Calculated properties

According to PET-OMat-S (machine-learned potential), Zr2TiCo3Cu6 (Fmmm, No. 69) (+0.8% (001) biaxial strain) has a V/N of 13.4 Å^3/atom.

According to SevenNet-l3i5 (machine-learned potential), RbBrF2 (R-3m) (remark: doubtful: it relaxed to a cell whose proportions differ from the given one's by over 8%) has a formation energy from the elements of -1.78 eV/atom.

At the PET-MAD-S 1.6 (machine-learned potential) level, V4ZnC2As (P-6m2, No. 187) ([11-20] axis strained uniaxially by +0.75%) shows a V/N of 11.8 Å^3/atom.

According to SCAN+rVV10, NaAlSe2 (I-42d, No. 122) ([110] axis strained uniaxially by -1.6%) has a hole conductivity effective mass (directional harmonic mean) of 0.641 m_e.